Task: estimate the r2SCAN + spin-orbit coupling result for tetragonal Fr2PdH4 [#136].
Answer: E_g (r2SCAN+SOC) 3.23 eV

Q: What does r2SCAN + spin-orbit coupling give for orthorhombic LiLa4AgO8 [#65]?
A: The E_g (r2SCAN+SOC) is 1.14 eV.

Task: estimate the r2SCAN + spin-orbit coupling result for triclinic ZrS4Cl6 [#2].
Answer: E_g (r2SCAN+SOC) 1.57 eV

Q: What does r2SCAN + spin-orbit coupling give for monoclinic C13H13NO2 [#4]?
A: The E_g (r2SCAN+SOC) is 2.93 eV.